tetragonal Ga2TeSe4 (I4/m) by SCAN+rVV10 -> electron effective mass 0.24 mₑ
hexagonal CuCNSe (P63mc) by GGA-PBEsol -> electron effective mass 0.47 mₑ
CdClI (P21/m), +3.6% uniaxial strain along [001] by DFT-LDA -> electron effective mass 0.29 mₑ
triclinic C14H10N4O4 (P-1) by DFT-LDA -> electron effective mass 3.81 mₑ
ZrSn2S4Se2 (Cm) by rev-vdW-DF2 (remark: doubtful: the gap is so narrow that the bands may be inverted) -> electron effective mass 0.49 mₑ
tetragonal Pb3ZrTi2O9 (P4/mmm), 6 GPa by GGA-PBEsol -> electron effective mass 0.69 mₑ
rhombohedral Ba2TlVO6 (R-3) by GGA-PBEsol -> electron effective mass 0.37 mₑ
triclinic C10H14O4Pt (P-1), 3 GPa by r2SCAN+rVV10 -> electron effective mass 1.73 mₑ
tetragonal Cs2SCl2Br4 (I4/mmm) by r²SCAN -> electron effective mass 0.52 mₑ
monoclinic Ca4Sn2S3O5 (Pm) by WC -> electron effective mass 0.32 mₑ
trigonal PbMnCdF6 (P312) by BEEF-vdW -> electron effective mass 0.68 mₑ
triclinic MnTiF6 (P-1), ε_biax = -3% in the (010) plane by r²SCAN (remark: doubtful) -> electron effective mass 6.66 mₑ